At the DFT-HSE06 level, orthorhombic Ca₂GeP₂ (Cmc2₁) shows a calculated band gap of 0.6 eV.
According to DFT-PBEsol, hexagonal Hf₂N₄NbZr (P6̄m2) (remark: without LO-TO splitting) has a top optical phonon of 656 cm⁻¹.
According to vdW-DF3-opt1, hexagonal CuMg₅ (P6̄2m) has a volume of 19 Å³ per atom.
According to DFT-r2SCAN, tetragonal Co₂NiPt₅ (I4/mmm) has an energy of formation of -0.1 eV per atom.